Calculated properties

Q: What does r2SCAN+rVV10 give for the reaction O-H* + O-GaEt2* → (O)2GaEt* + C2H6 (later ligand exchange; following O-H* + GaEt3 → O-GaEt2* + C2H6; the grafted Ga is bonded to one O and one OH of the surface) on hydroxylated wurtzite ZnO(0001), with 5.6 bridging OH per nm² (1.08 nm² cell) (remark: may be largely strain; the polar slab has an unscreened field)?
A: The new Ga-O bond length in the product is 1.86 Å.